First-principles data

Ca substituting for Mg in NiAs-type MgTe [P63/mmc] (1 in 24) was studied in r2SCAN, where its cell parameter a equals 4.218 Å, its lattice constant c equals 6.904 Å, its mean distance between the dopant and its 6 nearest neighbours equals 3.083 Å and its per-atom volume change ΔV/V_0 equals 1.057 %.

AgAu3In [C2/c] was studied in PBEsol (remark: doubtful: the k-mesh, or the interpolation on it, may be too coarse), where its cell parameter a equals 5.114 Å, its b lattice parameter equals 14.55 Å, its lattice constant c equals 5.066 Å and its angle β between the conventional lattice vectors a and c equals 110.5 °.